DFT results

Within r²SCAN, the tetragonal Cu2InY2 (211) surface (space group P4/mbm) is found to have a surface energy per unit area of 1.22 J/m^2.

Within r²SCAN, the tetragonal silicon(IV) oxide (100) surface (space group I-42d) is found to have a surface energy per unit area of 1.33 J/m^2. Measurements on SiO2 (amorphous) find a mean surface energy of 0.26 J/m² (siloxane (Si-O-Si) surface).

the trigonal ILaRh (0001) surface (space group P-3m1) was studied in r²SCAN, where its surface energy per unit area equals 0.02 J/m^2.

the orthorhombic O5Pr2Ti (210) surface (space group Pnma) was studied in r²SCAN, where its surface energy per unit area equals 0.78 J/m^2.

The (110) surface of PoO2 (space group Fm-3m) was studied in r2SCAN+rVV10, where its surface energy per unit area equals 0.81 J/m^2.

the orthorhombic barium indium oxide (310) surface was studied in r²SCAN (remark: may be polar), where its surface energy per unit area equals 1.08 J/m^2.

Within r²SCAN, the (100) surface of PtTe5 (space group P2/m) is found to have a surface energy per unit area of 0.25 J/m^2.

The (110) surface of NaBaNb2O6 (space group P4/mmm) was studied in r²SCAN, where its surface energy per unit area equals 1.08 J/m^2.

Within r²SCAN, the (041) surface of YGe3 (space group Cmcm) is found to have a surface energy per unit area of 0.92 J/m^2.

the orthorhombic Bi2O5Ti (100) surface (space group Cmc21) was studied in r2SCAN+rVV10, where its surface energy per unit area equals 0.89 J/m^2.

Within r²SCAN, the pseudocubic P4Si3 (111) surface (space group P-43m) (remark: may be polar) is found to have a surface energy per unit area of 0.96 J/m^2.

the tetragonal CoGe4Tc (101) surface (space group I4/mcm) (no spin) was studied in r²SCAN, where its surface energy per unit area equals 0.87 J/m^2.